We ran DFT (r2SCAN) on a neutral oxygen-site vacancy (V_O) in rhombohedral BiAlO3 (O-rich conditions) and found that its unrelaxed formation energy is 5.81 eV and its change of net moment is 0.0 μB.
When the (1 0 1) surface of BaAg2Ge2 [No. 139] (half a layer of Ba termination above Ag) is calculated with DFT (r2SCAN), the tensile surface stress averaged over directions is 0.9 N/m.
We ran hybrid DFT (HSE06) on the (1 0 0) surface of sodium iron double molybdate [No. 15] (O termination above MoO and O, from the bulk band edges) and found that its electron affinity is 6.73 eV.
We ran DFT (r2SCAN) on the (10-10) surface of CoAl6Si2 [No. 189] (Al termination above Si) and found that its surface energy is 0.92 J/m².
When S vacancy in PbS [Cmcm] is calculated with hybrid DFT (HSE06) (remark: further charges may be stable), the transition level above valence band (+2/0) is 1.06 eV and the transition level below conduction band (+2/0) is 0.55 eV.
We ran hybrid DFT (HSE06) on the complex formed by indium substituting for gallium and a gallium antisite on the arsenic site (In_Ga–Ga_As) in cubic gallium monoarsenide and found that its net spin moment (charge -1) is 1 μB and its net spin moment (charge -2) is 0 μB.
We ran DFT (r2SCAN) on CaFe2O4-type monocalcium gallate and found that its energy of formation is -2.45 eV per atom.
When a randomly substituted solid solution of (BaxSr1−x)2CuO3 (x = 0.25) [No. 71] is calculated with DFT (r2SCAN), the volume is 15.1 Å³ per atom.
When K3Cd2SbO6 [No. 12] is calculated with r²SCAN with HSE06 band edges, the p type limit above valence band is 0.54 eV and the n type limit below conduction band is -0.10 eV.
When titanium substituting for tantalum (Ti_Ta) in SrTaF7 [No. 11] is calculated with r²SCAN with HSE06 band edges, the emission width at 300 K (electron capture at charge 0) is 0.96 eV.
We ran hybrid DFT (HSE06) on a randomly substituted solid solution of La2NiPt0.75Mn0.25O6 [No. 14] and found that its computed band gap is 2.91 eV.
When copper tungsten sulfide [No. 111] is calculated with r²SCAN+rVV10, the computed layer band gap is 1.77 eV, the computed layer least direct gap is 2.14 eV and the computed layer band gap with spin-orbit coupling is 1.76 eV.
We ran DD-RSH-CAM on magnesium substituting for yttrium (Mg_Y) in NaY(PO4)F [No. 12] (remark: further charges may be stable) and found that its transition level above valence band (0/-1) is 2.76 eV and its transition level below conduction band (0/-1) is 7.22 eV.
When the complex formed by niobium substituting for zirconium and magnesium substituting for zirconium (Nb_Zr–Mg_Zr) in monoclinic zirconium(IV) oxide is calculated with PBE0 (remark: the host may rearrange around Mg_Zr–Nb_Zr(+1)), the binding energy (positive if they attract) (Mg_Zr(0) + Nb_Zr(+1) → Mg_Zr–Nb_Zr(+1)) is 0.13 eV.
We ran r²SCAN+rVV10 on Ba3Hf2S7 [No. 65] and found that its energy of formation is -2.15 eV per atom.
We ran DFT (r2SCAN) on a self-trapped hole (STH) in ZnPtF6 [No. 148] and found that its trapping energy is 0.64 eV, its level above valence band is 1.53 eV, its distortion energy is 0.89 eV and its hopping barrier is 0.22 eV.